Computed values

In3GaP2Sb2 (C2/m) was studied in r²SCAN, where its volume equals 23.4 A^3/atom.